DFT results

Q: What does DFT (PBEsol) give for a neutral zinc monovacancy (V_Zn) (site 1 of 3) in Hg2Zn3S3Se2 (R3m) (supercell size: 40 atoms, reference: pure elements) (remark: doubtful)?
A: The formation energy is 2.21 eV.

Task: estimate the OFR2 result for a neutral In-on-Y antisite in LaY2ScIn4 (R-3m) (32-atom cell, from the pure elements) (remark: doubtful: it includes the strain energy of another functional's geometry).
Answer: formation energy 0.48 eV

Q: What does MACE-MPA-0 (machine-learned potential) give for a neutral sulfur monovacancy (V_S) (5-fold site) in pentlandite FeCo8S8 (supercell size: 34 atoms, reference: pure elements)?
A: The formation energy is 3.23 eV.

Q: What does rev-vdW-DF2 give for a neutral Nb vacancy (site 4 of 4) in Nb4WSe10 (Cm) (45-atom cell, from the pure elements) (remark: doubtful: it includes the strain energy of another functional's geometry)?
A: The formation energy is 4.43 eV.

Q: What does r2SCAN+rVV10 give for a neutral cobalt antisite on the aluminum site (Co_Al) in TiCoNi2Al4 (P4/mmm) (supercell size: 32 atoms, reference: pure elements) (remark: doubtful: it includes the strain energy of another functional's geometry)?
A: The formation energy is 1.07 eV.

Q: What does MS0 give for a neutral scandium monovacancy (V_Sc) (site 2 of 2) in LaYSc6 (P-6m2) (supercell size: 24 atoms, reference: pure elements) (remark: doubtful: it includes the strain energy of another functional's geometry)?
A: The formation energy is 1.45 eV.

Task: estimate the HSE06 hybrid DFT result for a neutral ruthenium antisite on the scandium site (Ru_Sc) (next to 4 Pt and 4 Ru) in Sc3Ru2Pt (P-3m1) (supercell size: 36 atoms, reference: pure elements) (remark: doubtful: it includes the strain energy of another functional's geometry).
Answer: formation energy 3.37 eV

Task: estimate the DFT-LDA result for neutral hydrogen at an interstitial site (H_i) in In4GaN5 (Imm2) (supercell size: 30 atoms, reference: pure elements) (remark: doubtful: it includes the strain energy of another functional's geometry).
Answer: formation energy 0.15 eV